Simulation summary

an unsupported (10-10)-oriented slab of 8 cation layers from the P-3m1 hexagonal polymorph of La₂O₃ (3.9 x 3.9 x 6.1 Å reference cell for hkl, uncovered surfaces) was studied in r2SCAN+rVV10 (remark: not checked against measurements), where its ⟨dM–O⟩ for μ_2-O at the higher-E_vac surface equals 2.22 Å, its avg. O Bader charge (bound to 2 cations, higher-E_vac face) equals -1.35 e, its ⟨dM–O⟩ for μ_4-O at the higher-E_vac surface equals 2.47 Å and its avg. O Bader charge (bound to 4 cations, higher-E_vac face) equals -1.39 e.